First-principles data

We ran DFT-PBEsol on PbAgGd (#194) (remark: doubtful) and found that its density of states N(E) averaged over approximately EF ± 0.2 eV is 0.738 states/eV per atom and its spin polarization around the Fermi energy is -41.14 %.